Co2AlSi2 in P-3m1, (11-20)-oriented surface, 7.8 Å film; DFT (PBEsol); γ_surf 1.90 J/m2
Sr2ZrTiO6 in I4/m, (100) surface, 11.2 Å film; vdW-DF (remark: doubtful: it includes the strain energy of another functional's geometry); γ_surf 1.19 J/m2
TiTaSi4 in C2/m, (100)-oriented surface, 20.4 Å film; DFT-LDA (remark: doubtful: it includes the strain energy of another functional's geometry); γ_surf 1.86 J/m2
Si3CGe2 in P3m1, (11-20)-oriented surface, 3.6 Å film; DFT (PBE) (remark: doubtful: it includes the strain energy of another functional's geometry); γ_surf 0.42 J/m2
Rb2PtC2 in P-3m1, (11-20)-oriented surface, 11.0 Å film; PET-OMat-S (machine-learned potential); γ_surf 0.27 J/m2
Ti in P6/mmm, (0001) surface, 7.5 Å film; spline MEAM (force field); γ_surf 1.98 J/m2 [lab value: Ti (phase not stated): mean surface energy 1.7 J/m² (high temperature, printed temperature unit doubtful)]
MnP-type PtGe, (001)-oriented surface, 9.1 Å film; DFT-LDA (remark: doubtful: it includes the strain energy of another functional's geometry); γ_surf 1.50 J/m2
ordered Ga0.25Al0.75N in P3m1, (11-20)-oriented surface, 4.7 Å film; DFT (PBEsol); γ_surf 2.36 J/m2
AlSb in F-43m, (110) surface, 6.6 Å film; r2SCAN meta-GGA; γ_surf 0.69 J/m2
LaZnSbO in P4/nmm, (100)-oriented surface, 6.4 Å film; PET-MAD-S 1.6 (machine-learned potential); γ_surf 0.81 J/m2
In2AlSbAs2 in P3m1, (11-20)-oriented surface, 6.6 Å film; PBE+D3(BJ) (remark: doubtful: it includes the strain energy of another functional's geometry); γ_surf 0.62 J/m2
orthorhombic PtSi in Pnma, (001) surface, 12.0 Å film; DFT (PBE); γ_surf 1.43 J/m2
InGaAlSb3 in P3m1, (11-20)-oriented surface, 4.4 Å film; PW91 (remark: doubtful: it includes the strain energy of another functional's geometry); γ_surf 0.35 J/m2
TiSi2-type TiGe2, (001)-oriented surface, 8.7 Å film; PET-OMat-S (machine-learned potential); γ_surf 1.32 J/m2
Ga2AlSb3 in Imm2, (100)-oriented surface, 4.3 Å film; r2SCAN meta-GGA; γ_surf 0.49 J/m2
Ga2AlAsSb2 in P3m1, (11-20)-oriented surface, 6.4 Å film; SCAN (remark: doubtful: it includes the strain energy of another functional's geometry); γ_surf 0.63 J/m2
Ag2PdSn in Pmn2_1, (100)-oriented surface, 9.4 Å film; DFT (PBEsol); γ_surf 0.92 J/m2
tetragonal GeO2, (001)-oriented surface, 5.8 Å film; DFT (PBE) (remark: doubtful: it includes the strain energy of another functional's geometry); γ_surf 0.95 J/m2
ordered Cd0.5Hg0.5S0.5Se0.5 in R3m, (11-20)-oriented surface, 6.4 Å film; r2SCAN meta-GGA; γ_surf 0.32 J/m2
bridgmanite (MgSiO3) in Pnma, (100)-oriented surface, 7.4 Å film; DFT (PBE) (remark: doubtful: it includes the strain energy of another functional's geometry); γ_surf 1.40 J/m2
Si5C in Imm2, (100) surface, 5.3 Å film; PET-OMat-S (machine-learned potential); γ_surf 1.37 J/m2
GaP in R-3m, (0001)-oriented surface, 19.3 Å film; PET-OMAD-S (machine-learned potential); γ_surf 1.20 J/m2 [lab value: GaP (zinc-blende, F-43m): surface energy 1.9 J/m² ((110) face)]
TiTaNbC3 in Imm2, (010)-oriented surface, 6.7 Å film; DFT (PBE); γ_surf 1.50 J/m2
fcc Co, (001)-oriented surface, 3.5 Å film; DFT (PBEsol); γ_surf 2.91 J/m2 [lab value: Co (Fm-3m): mean surface energy 2.282 J/m² (high temperature, near melting point)]